r2SCAN gives Pb2 Se1 Te1 (P4/mmm) (remark: doubtful: it includes the strain energy of another functional's geometry) a formation energy referenced to the Fm-3m phases of PbSe and PbTe of 36.56 meV/atom.